Calculated properties

Q: What does PBEsol give for H interstitial at the asymmetric 70° (10 -6 -4 1)/(8 -6 -2 -9) grain boundary in hcp Ru (site no. 58 of 112 in order of increasing energy from a machine-learning potential, 0.99 solutes per nm²) (remark: not checked against measurements; it moved off that site as it relaxed)?
A: The ΔE<sub>seg</sub> (reference: solute at its most stable site in bulk Ru, negative = favourable) is -0.26 eV.

Q: What does ωB97M-V//ωB97X-D3(BJ) give for the gas-phase dissociative electron attachment e⁻ + Zn(NEt2)2 → Zn(NEt2)⁻ + NEt2 (remark: not checked against measurements)?
A: The thermochemical threshold at 0 K is 1.81 eV.

Q: What does r2SCAN+rVV10 give for initially bare Si0.5Ge0.5(100), with buckled dimers (p(2×2)), after adsorbing 13.1 Br per nm² (A = 1.23 nm² per surface cell) (remark: a rebuilt layer, which a real surface needn't reach; one random arrangement of the alloy)?
A: The back bonds broken per computational cell is 11.

Q: What does r2SCAN+rVV10 give for a wurtzite-phase Al<sub>0.67</sub>Sc<sub>0.33</sub>N (0001) layer between two grounded B-terminated TiB<sub>2</sub> (0001) contacts (8 cation planes thick, ordered alloy with zigzag chains of the rarer cation, AlB2-type TiB2 strained to fit the film, abrupt single-domain model, planes counted from the interface that the polarization points away from) (remark: not checked against measurements; the electrode is strained by up to 6.8%; an electrode reconstructed)?
A: The average cation Bader charge in cation layer 1 is 2.23 e, the average cation Bader charge in cation layer 2 is 2.23 e, the average cation Bader charge in cation layer 3 is 2.23 e, the average cation Bader charge in cation layer 4 is 2.23 e, the average cation Bader charge in cation layer 5 is 2.23 e and the average cation Bader charge in cation layer 6 is 2.22 e.